Computed values

alpha-quartz SiO2 (P3221), Cr on Si's site, charge 0, spin 1, about C2 symmetry, nucleus: Cr with 4 O at 1.74 Å, part of the defect and with the most spin | r²SCAN on HSE06 geometries (remark: transition-metal guests' couplings missed their lab check; the orbital term is left out, and may be large; in a test radical the isotropic part was over 25% off the all-electron value) | b(⁵³Cr) (hyperfine convention A∥ = a$_{iso}$ + 2b): -0.42 MHz